DFT results

zinc-blende AlAs [F-43m], C on As's site next to a vacancy of As, charge +2, atom: C with 4 Al at 1.95 to 2.05 Å, part of the defect | HSE06 ΔSCF on r2SCAN geometries (remark: such values missed their lab check; one k-point can split like atoms by about 0.3 eV) | core-level C 1s binding-energy shift (relative to C on As's site at charge -1) 1.00 eV
NH2- and NH-covered beta-phase Si3N4(0001) (6.0 and 6.0 per nm², respectively), C atom (in C4H14N3Ti; bonded to 3 H and N; one of 4 alike) of the adsorbed product of the step N-Ti(NMe2)3* + NH3 → N-Ti(NH2)(NMe2)2* + HNMe2 (earlier: Ti(NMe2)4 binds at N-H and loses NMe2 as HNMe2), adsorbate coverage of 0.67 per nm² | HSE06 ΔSCF on r2SCAN+rVV10 geometries (remark: not checked against measurements; the product may have lower forms) | core-level C 1s binding-energy shift (relative to C bonded to 3 H and N in gaseous Ti(NMe2)4, a mean over 8 such atoms) -1.02 eV
cubic diamond (carbon), substitutional Co atom (CoC), charge +1, atom: C with 3 C at 1.51 Å and 1 Co at 1.74 Å, 1.7 Å from the defect | HSE06 ΔSCF on r2SCAN geometries (remark: such values missed their lab check; one k-point can split like atoms by about 0.3 eV) | core-level C 1s binding-energy shift (relative to the perfect crystal) 0.18 eV
F/a-SiO2 at 4.1 F atoms nm⁻², C atom (bonded to H and 2 N; C-N 1.32 to 1.33 Å) of intact adsorbed 1,2,4-triazole, adsorbate coverage of 0.69 per nm² | r2SCAN ΔSCF on r2SCAN+rVV10 geometries (remark: not checked against measurements; one small patch, and a learned potential made the glass; the surface is metastable, as it has a lower form) | core-level C 1s binding-energy shift (relative to C bonded to H and 2 N in gaseous triazole, 1.32 and 1.34 Å from its heavy neighbours) 0.91 eV | initial-state part of the C 1s shift (relative to C bonded to H and 2 N in gaseous triazole, 1.32 and 1.34 Å from its heavy neighbours) 1.81 eV | final-state (screening) part of the C 1s shift (relative to C bonded to H and 2 N in gaseous triazole, 1.32 and 1.34 Å from its heavy neighbours) -0.90 eV
Al2O3 (amorphous, 7.2 surface OH per nm²), C atom (bonded to 2 H, O and C; one of 4 alike) of intact adsorbed Hf(OEt)4, adsorbate coverage of 0.45 per nm² | HSE06 ΔSCF on r2SCAN+rVV10 geometries (remark: not checked against measurements; one small patch, and a learned potential made the glass; the surface is metastable, as it has a lower form; a bond of the surface opens) | core-level C 1s binding-energy shift (relative to C bonded to 2 H, O and C in gaseous Hf(OEt)4) -1.02 eV
clean anatase TiO2(101) surface, C atom (bonded to 2 O and C) of intact adsorbed EtCOOH, adsorbate coverage of 0.86 per nm² | PBEsol ΔSCF on r2SCAN+rVV10 geometries (remark: not checked against measurements; less sure, as electrons probably drifted into a level that the hole pulls down) | core-level C 1s binding-energy shift (relative to C bonded to 2 O and C in gaseous EtCOOH) -0.34 eV
(-111) face of monoclinic-phase HfO2 hydroxylated to 2.3 terminal and 2.3 bridging OH nm⁻² with 2.3 coadsorbed H2O nm⁻², C atom (in C6H18N3Sn; bonded to 3 H and N; one of 6 alike) of the adsorbed product of the step O-H* + Sn(NMe2)4 → O-Sn(NMe2)3* + HNMe2, adsorbate coverage of 0.76 per nm² | HSE06 ΔSCF on r2SCAN+rVV10 geometries (remark: not checked against measurements; the product may have lower forms) | core-level C 1s binding-energy shift (relative to C bonded to 3 H and N in gaseous Sn(NMe2)4) -1.10 eV
SiO2 on the (0001) and (000-1) surfaces of 4H-SiC, C atom (bonded to 1 H at 1.10 Å and 3 Si at 1.86 to 1.87 Å; bonded to the added H; 1.0 Å into the 4H-SiC from the interface at the Si face (0001) of 4H-SiC) at a Si vacancy with added 3 H (charge 0; spin moment 1 μB; 3.1 Å into the 4H-SiC from the interface at the Si face (0001) of 4H-SiC) in a stack | r2SCAN ΔSCF on HSE06 geometries (remark: atoms' shifts narrowly missed their lab check; one small model of the interface; the mean of any spin-split line) | core-level C 1s binding-energy shift (relative to the mean line inside the 4H-SiC without the defect) 0.42 eV
Mo(110) surface with a 1/2 ML (2×1) oxygen overlayer in threefold sites, C atom (in C8H24N4Ta; bonded to 3 H and N; one of 8 alike) of reacted Ta(NMe2)5 (split into C8H24N4Ta (on Mo and O) and C2H6N (on Mo)), adsorbate coverage of 0.89 per nm² | r2SCAN ΔSCF on r2SCAN+rVV10 geometries (remark: not checked against measurements; other products may be lower) | core-level C 1s binding-energy shift (relative to C bonded to 3 H and N in gaseous Ta(NMe2)5, after adding the adsorbate-free surface's work function) -0.12 eV | initial-state part of the C 1s shift (relative to C bonded to 3 H and N in gaseous Ta(NMe2)5, after adding the adsorbate-free surface's work function) 1.95 eV
hydroxylated hexagonal La2O3(0001) (10.0 OH/nm²), C atom (in C8H20N2OTa; bonded to 3 H and C; one of 5 alike) of the adsorbed product of the step O-Ta(NtBu)(NEt2)2* + H2O → O-Ta(NtBu)(NEt2)(OH)* + HNEt2 (earlier: Ta(NtBu)(NEt2)3 binds at O-H and loses NEt2 as HNEt2), adsorbate coverage of 0.83 per nm² | PBEsol ΔSCF on r2SCAN+rVV10 geometries (remark: not checked against measurements; one of several forms of this termination; the surface is metastable, as it has a lower form; the product may have lower forms; a little less sure, as it converged slowly) | core-level C 1s binding-energy shift (relative to C bonded to 3 H and C in gaseous Ta(NtBu)(NEt2)3, C-C 1.53 Å) -1.39 eV
adsorbate-free Al (111) facet, C atom (in C8H13Pt; bonded to H, 2 C and Pt; one of 4 alike) of the adsorbed product of the step Pt(MeCp)Me3 → Pt(MeCp)Me2* + Me*, adsorbate coverage of 0.91 per nm² | r2SCAN ΔSCF on r2SCAN+rVV10 geometries (remark: not checked against measurements; the product may have lower forms) | core-level C 1s binding-energy shift (relative to C bonded to H, 2 C and Pt in gaseous Pt(MeCp)Me3, C-C 1.43 Å, C-Pt 2.33 Å, after adding the adsorbate-free surface's work function) -1.47 eV | initial-state part of the C 1s shift (relative to C bonded to H, 2 C and Pt in gaseous Pt(MeCp)Me3, C-C 1.43 Å, C-Pt 2.33 Å, after adding the adsorbate-free surface's work function) 0.34 eV | final-state (screening) part of the C 1s shift (relative to C bonded to H, 2 C and Pt in gaseous Pt(MeCp)Me3, C-C 1.43 Å, C-Pt 2.33 Å, after adding the adsorbate-free surface's work function) -1.81 eV
4H-carborundum, Ti-Cl pair (TiSi–ClC), 4H polytype, charge +3, on the C site with 4 Si at 1.89 Å and the Si site with 4 C at 1.88 to 1.89 Å, atom: C with 3 Si at 1.85 to 1.89 Å and 1 Ti at 1.96 Å, 2.0 Å from the defect | r2SCAN ΔSCF (remark: such values missed their lab check) | core-level C 1s binding-energy shift (relative to the same site in the perfect crystal) 0.62 eV | core-level C 1s binding-energy shift (relative to the mean over C's sites in the perfect crystal) 0.59 eV | initial-state part of the C 1s shift (relative to the same site in the perfect crystal) 0.84 eV | final-state (screening) part of the C 1s shift (relative to the same site in the perfect crystal) -0.22 eV